Si3C4 (C2/m), +1.5% shear strain between [100] and [010]
functional: r²SCAN
hole mass (harmonic mean over directions): 0.432 m_e
energy relative to the unstrained cell: 1.435 meV/atom
shear stress: 3.075 GPa

SnCd4Se4Te (R3m)
functional: HSE06
theoretical band gap: 0.00 eV

ScRhSi (Pnma)
functional: v2-sregTM
density of states within about 0.4 eV of the Fermi level: 0.470 states/eV per atom

D019 Ti3Al, biaxially strained by -1.2% in the (10-10) plane
functional: optB88-vdW
theoretical band gap: 0.00 eV
observed: unstrained Ti3Al (P63/mmc): band gap 0 eV (metallic, no gap)

Ir4Zn3Sn (I4/mmm)
functional: SevenNet-0 (machine-learned potential)
remark: without LO-TO splitting
top optical phonon: 213 cm-1

LaY3Ge2Mo2O16 (C2), -1.5% biaxial strain in the (010) plane
functional: PBEsol
remark: doubtful
mean electron mass: 1.99 m_e

S (P3_221), under 1.5 GPa pressure
functional: HSE06+D3
lattice constant a: 7.468 Å
lattice constant c: 4.299 Å
density: 2.308 g/cm³
mean distance to the nearest neighbour: 2.037 Å
shortest distance from S to its first shell of neighbours: 2.034 Å
longest distance from S to its first shell of neighbours: 2.043 Å
observed: S (Fddd) at ambient pressure: density 2.04 g/cm³

ordered Al0.5In2.5Zr2 (P4/mmm)
functional: HSEsol
density of states within about 0.2 eV of the Fermi level: 0.425 states/eV per atom